DFT results

isolated Ca atom on substrate-free 1T-SnS2 single layer with a cross-layer S vacancy pair on nearest-neighbour top and bottom sites
functional: HSE06+rVV10 on r2SCAN+rVV10 geometries
remark: not checked against measurements; may not be converged
barrier to pass through the sheet from where it lands: 2.40 eV

Pb adatom on a free-standing 1H-NbS2 monolayer with a V_S2 column vacancy (top and bottom S of the same column missing)
functional: RPBE on rev-vdW-DF2 geometries
remark: not checked against measurements
barrier to pass through the sheet from where it lands: 2.56 eV

one Na atom on unsupported 1H-MoS2 monolayer at 6% biaxial tensile strain with a closest pair of S vacancies split between the two faces
functional: HSE06+rVV10 on r2SCAN+rVV10 geometries
remark: not checked against measurements; the highest hop lies on one face, not in the crossing
barrier to pass through the sheet from where it lands: 0.33 eV

one Zr atom on free-standing monolayer 1T-HfSe2 with two Se vacancies, one in each face and as close as they can be
functional: rev-vdW-DF2 on r2SCAN+rVV10 geometries
remark: not checked against measurements; the empty opening is metastable; assumes that the spin changes freely
barrier to pass through the sheet from where it lands: 1.13 eV
barrier to pass through the sheet from its deepest site: 1.10 eV

isolated Ca atom on substrate-free 1T-HfS2 single layer with a cross-layer S vacancy pair on nearest-neighbour top and bottom sites
functional: RPBE on r2SCAN+rVV10 geometries
remark: not checked against measurements
barrier to pass through the sheet from where it lands: 1.88 eV

Ti/1H-MoTe2 monolayer with one upper-face Te monovacancy (one Ti atom, no substrate)
functional: HSE06+rVV10 on r2SCAN+rVV10 geometries
remark: not checked against measurements; from below, a trap on the path costs more to leave; leaving the opening costs more
barrier to pass through the sheet from where it lands (from above): 2.81 eV

V/1H-MoTe2 monolayer with one upper-face Te monovacancy (one V atom, no substrate)
functional: HSE06+rVV10 on r2SCAN+rVV10 geometries
remark: not checked against measurements; the top is a crossing of two electronic states; from below, a trap on the path costs more to leave; assumes that the spin changes freely; leaving the opening costs more; this method shows no barrier at that structure
barrier to pass through the sheet from where it lands (from below): -0.04 eV

Pt single atom on freestanding 1H-MoS2 (monolayer) with a 21.8° tilt grain boundary of 5-7 dislocation cores and S-S bonds
functional: r2SCAN+rVV10
remark: not checked against measurements; a trap on the path costs more to leave; leaving the opening costs more
barrier to pass through the sheet from where it lands: 1.08 eV

one Cl guest atom on free-standing monolayer 1H-MoS2 in which one S of the top face is swapped for O
functional: rev-vdW-DF2 on r2SCAN+rVV10 geometries
remark: r2SCAN+rVV10 missed the one such barrier measured; bonds of the sheet break open; new bonds form within the sheet; the atom probably desorbs more easily than it passes; partly strain, at r2SCAN+rVV10's lattice constant
barrier to pass through the sheet from where it lands (from above): 6.95 eV
barrier to pass through the sheet from where it lands (from below): 6.94 eV

single tungsten adatom on a suspended hexagonal SiO2 bilayer without defects
functional: r2SCAN+rVV10
remark: not checked against measurements; the top is a crossing of two electronic states; a lower site may be missing; a trap on the path costs more to leave; assumes that the spin changes freely
barrier to pass through the sheet from where it lands: 1.25 eV

Zr adatom on a free-standing 1H-MoTe2 monolayer with a V_Te2 column vacancy (top and bottom Te of the same column missing)
functional: r2SCAN+rVV10
remark: not checked against measurements; a trap on the path costs more to leave; leaving the opening costs more
barrier to pass through the sheet from where it lands: 0.90 eV